| crystal | symmetry | case | method | result |
|---|---|---|---|---|
| monoclinic WPtAg | P2/m | - | DFT (r2SCAN) | cell volume per atom 15.9 Å^3/atom |
| monoclinic Ta8W4AsS23 | Cm | - | DFT (r2SCAN) | B0 43 GPa |
| rhombohedral Bi6O8S | R-3 | - | DFT (r2SCAN) | shear modulus μ 22 GPa; elastic modulus (E) 47 GPa |
| (110) tetragonal Zr2Co5AlB2 surface | P4/mbm | - | DFT (r2SCAN) | surface formation energy 2.68 J m-2 |
| (001) monoclinic Ba2Sr4C9 surface | C2/m | - | the study of adsorption in HSE06 (starting from r2SCAN's structures) | HSE06-calculated oxygen adsorption energy ΔE_O 0.20 eV; HSE06-calculated sulfur adsorption energy ΔE_S -1.63 eV; oxygen adsorption energy minus sulfur adsorption energy with the HSE06 hybrid functional 1.82 eV |
| Ni5Ga2N | Imm2 | no spin | DFT (r2SCAN) | cell volume per atom 10.8 Å^3/atom |
| monoclinic Sr3MoO6 | P2_1/c | - | DFT (r2SCAN) | cell volume per atom 14.2 Å^3/atom |
| (111) L21 Ru2TiAl surface | - | - | DFT (r2SCAN) | surface formation energy 2.88 J m-2 |